First-principles data

hydroxylated m-HfO₂(1̄11) slab with 2.3 singly coordinated and 2.3 bridge-bonded OH groups per nm² of surface, surface O atom (bonded to H and Hf, and to Mo of the adsorbate; donating an H bond to O; 0.1 Å above the adsorbate-free surface's top heavy atom) beside intact adsorbed MoF6, coverage 0.76 per nm² / r2SCAN on r2SCAN+rVV10 geometries (remark: partly dissociated, with a bond stretched by over 18%) / ground-state q_Bader(O): -1.21 e / net Bader charge of the core-ionized oxygen atom, core-hole charge included: -0.86 e
amorphous gallium zinc oxide with an atomic Ga:Zn ratio of 5:1, Ga atom (bonded to 4 O; 3.85 Å from the defect) at an O vacancy holding one H (charge +1; as H on metal; the missing O was bonded to 3 Ga; nearest metals Ga at 1.8 Å, Ga at 2.2 Å, Ga at 2.4 Å, Ga at 3.3 Å and Ga at 3.5 Å) / LAK on r2SCAN geometries (remark: such values missed their lab check; a learned potential made the glass) / ⁷¹Ga QCC (C_Q): 22.2 MHz
gaseous RuMe(CO), name: carbonyl(methyl)ruthenium / ωB97M-V//ωB97X-D3(BJ) (remark: not checked against measurements; unsure, as CCSD(T) disagrees) / electron affinity at the fixed neutral geometry: 0.74 eV
α-quartz SiO₂, Li interstitial (Liᵢ), net spin 0 μB at charge +1 and 1 μB at charge 0 / HSE06 + one-dimensional multiphonon theory (remark: one charge is never the lowest (negative U); from an extrapolated curve; other routes probably dominate; such values missed their lab check badly, and real capture can be far faster) / direct non-radiative multiphonon capture cross-section for electrons at room temperature, defect initially in charge state +1: 3.2e-19 cm² / direct non-radiative multiphonon capture cross-section for electrons at 150 K, defect initially in charge state +1: 4.2e-24 cm² / direct non-radiative multiphonon capture cross-section for electrons at 450 K, defect initially in charge state +1: 3.2e-17 cm² / electron capture coefficient C_n at room temperature by direct multiphonon capture, initial charge state +1: 5.3e-12 cm³/s / activation energy of the electron capture cross-section near 300 K, charge state +1: 0.34 eV
the gas-phase dissociation SnCl3(OEt) → SnCl3 + OEt / r2SCAN-D4//ωB97X-D3(BJ) (remark: not checked against measurements; a structure keeps a stray imaginary mode) / bond dissociation energy D_0: 2.80 eV
Bi atom dissolved interstitially in amorphous SiO₂, charge +1, Fermi level at mid-gap, mean over cells' lowest sites / PBEsol on r2SCAN geometries (remark: not checked against measurements; a learned potential made the glass) / insertion energy relative to bulk Bi: 2.94 eV / formation energy with μ_Bi set to the energy of an isolated Bi atom: 0.04 eV
pristine MgO(100), O atom (bonded to H and C, and to Mg of the surface; donating an H bond to O) of intact adsorbed acetylacetone (enol), coverage 0.71 per nm² / r2SCAN+rVV10 (remark: at best metastable, as a reacted form is lower) / bond length d(O-H): 1.03 Å / bond length d(O-C): 1.32 Å / r(O_ads–Mg_surf): 2.34 Å / H···A contact length of the donated hydrogen bond (A = O): 1.51 Å / height z (z = 0 at the top heavy atom of the adsorbate-free surface): 2.3 Å
gas-phase reaction GaMe2(NHEt) → GaHMe2 + HN=CHMe / PBE0-D3(BJ) (remark: not checked against measurements) / ΔH(298 K) of reaction: 145.8 kJ mol⁻¹ / ΔS_rxn at 298 K and 1 bar: 160 J/(mol K)
TeH⁻ + F dissociation channel of electron attachment to an isolated TeHF molecule / ωB97M-V//ωB97X-D3(BJ) (remark: not checked against measurements) / 0 K thermochemical threshold energy: 1.38 eV
Pca2₁ HfO₂ with Zr on 75% of cation sites, the dopants filling neighbouring cation planes one after another along a, stress-free, Zr24Hf8O64 cell, single domain, axis 1 the long one and 3 along the polarization as counted from fluorite / DFT-r2SCAN (remark: not checked against measurements) / piezoelectric stress constant e33: -1.44 C/m² / piezoelectric stress constant e31: -1.91 C/m² / piezoelectric stress constant e32: -1.79 C/m² / piezoelectric stress constant e15: -0.30 C/m² / piezoelectric stress constant e24: 0.71 C/m²
gas-phase reaction Ga(dmap) + H2O → Ga(OH) + Hdmap, dmap: 1-dimethylamino-2-propoxo / transition-state theory on CCSD(T)//PBE0-D3(BJ) (remark: not checked against measurements; the saddle lies below the separated products; the reactants first form a complex; the barrier from the reactants' complex may be much higher) / base-10 logarithm of the per-molecule reaction rate in s⁻¹ at 200 °C and p(co-reactant) = 100 Pa: 2.7 / base-10 logarithm of the per-molecule reaction rate in s⁻¹ at 300 °C and p(co-reactant) = 100 Pa: 2.6 / base-10 logarithm of the per-molecule reaction rate in s⁻¹ at 400 °C and p(co-reactant) = 100 Pa: 2.5
F⁻-induced Si-O bond rupture with NH₄⁺ present in the Si(OSiH₃)(OH)₂-OSiH₃ cluster model of SiO₂ in aqueous media, 3 further explicit waters, etchant at 1 mol/L, its parts already together, associative path / ωB97M-V/C-PCM//B3LYP-D4 (remark: this method missed its lab check; the change with temperature is unreliable) / log10(k_Eyring/s⁻¹) per bond at 80 °C with 1 mol/L pre-associated etchant: 1.5